Calculated properties

## Hf2Zr2C3N (space group R-3m, #166), (11-20) facet, film 4.9 angstroms in thickness
r2SCAN+rVV10 results
density of states within about 0.2 eV of the Fermi level: 0.415 states/eV per atom

## ScAg2, (100) film, thickness: approx. 7 Å
PBEsol results
density of states within about 0.2 eV of the Fermi level: 0.806 states/eV per atom